First-principles data

crystal; system; functional; remark; relaxation energy (charge 0, from the geometry of charge -1) [eV]; Huang Rhys factor (charge 0, from the geometry of charge -1); effective phonon energy (charge 0, along the 0/-1 configuration coordinate) [meV]; relaxation energy (charge -1, from the geometry of charge 0) [eV]; Huang Rhys factor (charge -1, from the geometry of charge 0); effective phonon energy (charge -1, along the 0/-1 configuration coordinate) [meV]
4H-silicon carbide; substitutional magnesium on the silicon site paired with substitutional magnesium on the silicon site, one Si(h) and one Si(k) site, total magnetic moment 2 μB in charge state 0 and 3 μB in charge state -1, metastable configuration for charge 0; HISS; "may be a broken-symmetry spin state; the spin is unsure; such values missed their lab check"; 0.40; 5.9; 60; 0.42; 5.9; 63